Simulation summary

| compound | case | theory | remark | result |
|---|---|---|---|---|
| amorphous ternary oxide containing gallium and zinc in a mole ratio of 1 to 5 | Zn atom (bonded to 4 O; 2.83 Å from the defect) at interstitial H (charge -1; as a hydroxyl; nearest metals Ga at 2.4 Å, Zn at 2.6 Å, Zn at 2.7 Å, Zn at 2.8 Å and Zn at 2.8 Å) | HSE06 on r2SCAN geometries | such values missed their lab check; a learned potential made the glass; metals trap two of the electrons, and in HSE06 such forms are almost never as stable as charge +1; includes a lasting rearrangement of the glass | electric quadrupole interaction constant C_Q(⁶⁷Zn) 26.2 MHz |
| amorphous In-Zn oxide (In:Zn = 1:2) | Zn atom (bonded to 4 O; 2.74 Å from the defect) at an O vacancy (charge 0; the missing O was bonded to 2 In and 2 Zn; nearest metals Zn at 1.7 Å, In at 2.1 Å, In at 2.1 Å, Zn at 2.7 Å and Zn at 3.3 Å) | LAK on r2SCAN geometries | such values missed their lab check; a learned potential made the glass; it may ionize in a larger cell | electric quadrupole interaction constant C_Q(⁶⁷Zn) 26.8 MHz |
| amorphous mixed oxide of indium, gallium and zinc in the atomic proportions 1:1:4 | Zn atom (bonded to 4 O; 3.35 Å from the defect) at an O vacancy with one H 2.1 Å away (charge -1; as H on metal; the missing O was bonded to 1 Ga and 2 Zn; the metals nearest to the vacant site are Ga at 1.5 Å, Zn at 1.6 Å, Zn at 1.9 Å, Ga at 3.3 Å and Zn at 3.4 Å) | LAK on r2SCAN geometries | such values missed their lab check; a learned potential made the glass; it may ionize in a larger cell; metals trap two of the electrons, and in HSE06 such forms are almost never as stable as charge +1 | electric quadrupole interaction constant C_Q(⁶⁷Zn) -16.1 MHz |
| amorphous ternary oxide containing gallium and zinc in a mole ratio of 1 to 2 | Zn atom (bonded to 3 O; to 4 O without the defect; 1.58 Å from the defect) at an O vacancy (charge 0; the missing O was bonded to 1 Ga and 2 Zn; nearest metals Zn at 1.6 Å, Zn at 1.6 Å, Ga at 1.6 Å, Zn at 3.3 Å and Zn at 3.4 Å) | DFT (r2SCAN) | such values missed their lab check; a learned potential made the glass | electric quadrupole interaction constant C_Q(⁶⁷Zn) -15.4 MHz; asymmetry parameter η of the electric field gradient tensor 0.64 |
| amorphous In-Ga-Zn oxide (In:Ga:Zn = 2:1:3) | Zn atom (bonded to 4 O at 1.90 to 2.03 Å), defect-free, quenched sample 3 | HSE06 on r2SCAN geometries | such values missed their lab check; a learned potential made the glass | electric quadrupole interaction constant C_Q(⁶⁷Zn) 26.9 MHz |
| amorphous In-Zn oxide (In:Zn = 1:3) | Zn atom (bonded to 5 O; 3.91 Å from the defect) at an O vacancy with one H 4.1 Å away (charge -1; as H on metal; the missing O was bonded to 1 In and 3 Zn; the metals nearest to the vacant site are In at 1.4 Å, Zn at 1.8 Å, Zn at 2.1 Å, Zn at 2.7 Å and Zn at 3.3 Å) | HSE06 on r2SCAN geometries | such values missed their lab check; a learned potential made the glass; it may ionize in a larger cell; metals trap two of the electrons, and in HSE06 such forms are almost never as stable as charge +1 | electric quadrupole interaction constant C_Q(⁶⁷Zn) 20.4 MHz |
| amorphous mixed oxide of indium, gallium and zinc in the atomic proportions 5:1:6 | Zn atom (bonded to 4 O; 3.22 Å from the defect) at an O vacancy holding one H (charge +1; as H on metal; the missing O was bonded to 4 Zn; nearest metals Zn at 1.9 Å, Zn at 1.9 Å, Zn at 1.9 Å, Zn at 2.2 Å and Ga at 3.4 Å) | HSE06 on r2SCAN geometries | such values missed their lab check; a learned potential made the glass | electric quadrupole interaction constant C_Q(⁶⁷Zn) 22.9 MHz |
| amorphous ternary oxide containing gallium and zinc in a mole ratio of 1 to 1 | Zn atom (bonded to 4 O at 1.89 to 1.99 Å), quenched sample no. 3, free of defects | DFT (r2SCAN) | such values missed their lab check; a learned potential made the glass | electric quadrupole interaction constant C_Q(⁶⁷Zn) -10.4 MHz; asymmetry parameter η of the electric field gradient tensor 0.58 |